Simulation summary

Crystal, System, Functional, Remark, Defect-induced initial-state ΔE_B(C 1s) for one atom at a distance of 0.0 Å from the defect center [eV], Defect-induced initial-state Si 2p binding-energy shift averaged over 3 atoms 1.8 Å from the defect center [eV], Defect-induced initial-state C 1s binding-energy shift averaged over 3 atoms 2.9 Å from the defect center [eV], Defect-induced initial-state ΔE_B(Si 2p) for one atom at a distance of 2.9 Å from the defect center [eV], Defect-induced initial-state C 1s binding-energy shift averaged over 6 atoms 3.1 Å from the defect center [eV], Defect-induced initial-state O 1s binding-energy shift averaged over 2 atoms 3.2 Å from the defect center [eV]
atomistic model 2 of SiO2 on the basal planes of 4H-SiC, "C dangling bond (backed by three Si) (charge 0; spin moment 1 μB; 0.9 Å into the 4H-SiC from the interface at the C face (000-1) of 4H-SiC; nearest its centre are C at 0.0 Å, Si at 1.8 Å and Si at 1.8 Å) in a stack", PBEsol on HSE06 geometries, atoms' shifts narrowly missed their lab check; one small model of the interface, 0.49, -0.04, 0.05, 0.03, 0.00, -0.03